First-principles data

r2SCANh predicts that rhombohedral AlIn15Sc16O48 (R3, No. 146) has a calculated bandgap of 4.9 eV. G₀W₀@r2SCAN predicts that rhombohedral Bi2Pb3Te6 (R-3m, No. 166) has a calculated G₀W₀ quasiparticle band gap of 1.10 eV. r2SCAN+rVV10 gives trigonal Cd3PCl3 (P-3m1, No. 164) a formation enthalpy of -1.0 eV per atom. r2SCAN gives rhombohedral GaSc3O6 (R-3, No. 148) a particle elongation (Gibbs–Wulff construction) of 1, a Wulff shape flatness of 1, a percentage area of the main crystallographic form in the equilibrium habit of 36 %, a ⟨γ⟩_Wulff of 1.461 J/m², a 5 nm particle formation energy of -3.271 eV per atom and a Wulff shape sphericity Ψ of 0.93. r2SCAN gives tetragonal Ir2MgY2 (P4/mbm, No. 127) a γ (most stable face and termination) of 0.96 J/m². r2SCAN+rVV10 gives orthorhombic CuNi2La2 (Immm, No. 71) a density of 7.92 g cm⁻³, a cohesive energy (E_coh) of 4.72 eV per atom and an electronic DOS g(E_F) of 0.791 per eV per atom. r2SCAN+rVV10 predicts that the (11-20) surface of Mg2Be17 (R-3m) has a surface energy γ of 1.9 J/m². r2SCAN gives a neutral Nb vacancy in NbIrSi (Pnma) (Nb-rich) a ΔE_f of 3.4 eV. r2SCAN, against HSE06's band edges predicts that interstitial Cl in wurtzite CdTe (P63mc) has a donor ionization energy ΔE_D from the conduction band edge of 1.07 eV, an acceptor level above the VBM of 0.48 eV and a depth of the defect's deepest level from the nearer band edge of 0.48 eV. HSE06 predicts that orthorhombic Ca23Ge4SbO32 (Amm2, No. 38) has a density of 3.66 g cm⁻³ and an energy above the lowest-energy combination of other phases of 121 meV/atom. r2SCAN gives Li3Fe2CrO6 (C2/m) a density of 4.35 g cm⁻³ and a cohesive energy (E_coh) of 4.94 eV per atom. r2SCAN gives orthorhombic Al3Zn2Y3 (Cmcm, No. 63) a density of 4.61 g cm⁻³, an energy above the lowest-energy combination of other phases of 6 meV/atom, a cohesive energy (E_coh) of 3.77 eV per atom and an electronic DOS g(E_F) of 0.46 per eV per atom.